When the (W_{In} + O_{i}) complex in InGaZnO4 in P2/m (ordered-cation cell, In site, coordination number 6 (O), d_avg = 2.19 Å, M = 1 μB (q = +2), M = 0 μB (q = +1), metastable at q = +2) is calculated with DD-r²SCAN (remark: one charge is never the lowest (negative U); such values missed their lab check), the vertical emission energy if radiative (electron capture at charge +2) is 1.15 eV and the vertical photoionization energy (hole release from charge +2) is 2.93 eV.